crystal, space group, case, method, remark, result, experiment
bcc molybdenum, -, -, GGA-PBE, -, elastic constant C44 98.69 GPa, C44 110 GPa (bcc)
LuIn2GaO6, "P-6m2, hexagonal", -, rVV10, doubtful, hole effective mass (harmonic mean over directions) 2.165 m0, -
WS2 (tungsten disulfide), "P-3m1, trigonal", -, DFT-LDA, doubtful: it includes the strain energy of another functional's geometry, E − E_2H 295.1 meV/atom, -
ZrHfC2, R-3m, on the lattice of ZrTaC2, GGA-PBEsol, -, calculated bandgap energy 0.00 eV, -
δ-hafnium nitride, -, -, rev-vdW-DF2, -, bulk elastic modulus 278 GPa, "bulk modulus 306 GPa (rock salt, from single-crystal elastic constants)"
GeSiN2O, Cm, "-1.5% biaxial strain in the (001) plane, other dimensions held", GGA-PBE, -, strain energy 5.430 meV/atom; mean in-plane stress σ∥ (positive = tensile) -4.471 GPa, -
ordered ZnS0.2Se0.4Te0.4, "Imm2, orthorhombic", -, r²SCAN, -, mean atomic volume 24.3 Å^3/atom, -
Ag2Au, "P63/mmc, hexagonal", pressure: 6 GPa, WC, -, electronic density of states near the Fermi level (within about 0.2 eV) 0.250 states/eV per atom, -
SrBaOsO4, "I4mm, tetragonal", -, MACE-MPA-0 (machine-learned potential), -, lowest optical phonon frequency at Γ (imaginary shown as negative) 92.51 cm⁻¹, -
Ti2Mn2CdGe7, "I-4m2, tetragonal", -, GGA-PBE, -, a 3.765 Å; c lattice constant 28.07 Å, -
KH2PO3S, "Cm, monoclinic", (100)-plane biaxial strain: +1%, HSE06@PBE, -, calculated bandgap energy 5.94 eV, -
Au3Ag4In5, "Cm, monoclinic", (010)-plane biaxial strain: -1.5%, optB88-vdW, -, mean atomic volume 20.8 Å^3/atom, -
LaCuOS (lanthanum copper oxysulfide), "P4/nmm, tetragonal", "under uniaxial strain of +3% in the [110] direction, other dimensions fixed", GGA-PBEsol, -, "lowest optical phonon frequency at Γ (imaginary shown as negative) 58.27 cm⁻¹; relative permittivity εr (electronic contribution, averaged over directions) 7.565; orientationally averaged refractive index in the long-wavelength limit 2.751", -
VMoSe4, -, isolated sheet, GGA-PBEsol, -, electronic density of states near the Fermi level (within about 0.2 eV) 0.698 states/eV per atom; largest atomic spin magnetic moment 0.000 μ_B, -
SnHfO4, "Pnc2, orthorhombic", -, SevenNet-0 (machine-learned potential), -, formation enthalpy -2.62 eV/atom, -
Na6AsPS4Se4, "P1, triclinic", (001)-plane biaxial strain: +0.5%, GGA-PBEsol, -, distance from sulfur to the furthest atom in its first coordination sphere 2.200 Å; strain perpendicular to the (001) plane -0.427 %, -